Computed values

Formula; Space group; Case; Method; Average DOS within approximately ±0.4 eV of the Fermi level [states/eV per atom]
Pd5Ti3; Ibam, #72; C_i^{0} center, 32-atom cell; r²SCAN; 0.684